DFT-LDA run on Y2Sc5InN8 (#65), sheared by +2.25% between the [010] and [001] axes finished: energy relative to the unstrained cell = 2.704 meV/atom, shear stress = 3.236 GPa